* Pt<sub>2</sub>PAsSe<sub>6</sub> in Cm, #8: TPSS computed band gap 0.00 eV
* Hg5Se4Te in Imm2: HSE06 (remark: doubtful: the step to a band edge, which was taken from another method's bands, may not hold here) computed band gap 0.00 eV
* AlCu in Pm-3m, #221: r²SCAN+SOC computed band gap 0.00 eV [lab value: AlCu (body-centered orthorhombic): band gap 0 eV (metallic, no gap)]
* WMoSSe<sub>3</sub> in P3m1, #156, +1.6% uniaxial strain along [11-20]: PBE0@PBE computed band gap 1.55 eV
* L1₀-ordered AgAu, +1% uniaxial strain along [100]: PBEsol computed band gap 0.00 eV
* Na<sub>2</sub>Mn<sub>2</sub>PAs in P4mm, #99, spins alternating (001) planes: r2SCAN computed band gap 0.00 eV
* ScInAl<sub>2</sub>O<sub>6</sub> in P-3m1, #164, at 3 GPa: GW (G₀W₀@PBE) computed band gap 4.86 eV
* Li<sub>3</sub>Cd in Fm-3m, #225: PBE+D3(BJ) computed band gap 0.00 eV
* Hf<sub>2</sub>GeSiO<sub>8</sub> in I-4m2, #119, on the lattice of Hf2SnSiO8: PBE0@PBE computed band gap 6.92 eV
* CrBr<sub>3</sub>, nanosheet, +1.5% biaxial strain in its plane: WC computed band gap 1.52 eV
* WMoSTe<sub>3</sub> in Imm2, #44, -3% biaxial strain in the (010) plane: r²SCAN0 computed band gap 1.51 eV
* BAl<sub>2</sub>N<sub>3</sub> in P3m1, #156, at 9 GPa: HSE06@PBE computed band gap 4.35 eV